| Crystal | Space group | Theory | Result |
|---|---|---|---|
| Ca3PCl3 | Pm-3m | HSE06 | calculated band gap 2.82 eV |
| Zr2Ti3VN8 | Cm | PET-OMat-S (machine-learned potential) | formation energy -1.44 eV/atom |